Simulation summary

According to PBEsol on r2SCAN+rVV10 geometries, a freestanding HfO2 membrane with (-111) faces and 6 cation layers, derived from the monoclinic P21/c polymorph (2 Hf of the outermost cation layer replaced by Lu, with 1 O vacancy, per 44 Å² cell, no adsorbates) (remark: the same calculation in r2SCAN+rVV10 missed its lab check) has a segregation energy from the film's middle (negative if favorable) of -0.860 eV per Lu.